First-principles data

At the r2SCAN-D4/SMD//B3LYP-D4 level, the aqueous cleavage of the Si-F bond of Si(OSiH3)2(OH)-F (a cluster model of fluorinated SiO2) by acid hydrolysis with H3O⁺ (with 3 extra explicit water molecules and 1 M etchant, via an associative route) (remark: this method missed its lab check; probably too high, as the hydronium must stay beside the bond) shows a Δ‡G at 25 °C (greatest increase from the reactants or any preceding local minimum) of 86.6 kJ/mol and a per-bond log10 TST rate (rate in s⁻¹) for 1 M etchant at T = 25 °C of -2.4.

At the r2SCAN level, Pt in hcp Ru at the symmetric tilt grain boundary with boundary plane (10-12) and rotation axis [1-210] (0.69 nm² per solute atom) (remark: only its sign was checked against measurements) shows a ΔW_sep per solute atom (Rice-Wang), solute at the most stable site of either fracture surface, negative for embrittlement of -0.62 eV and a change in work of separation per unit area (solute at its most stable site on either fracture surface) of -0.15 J/m^2.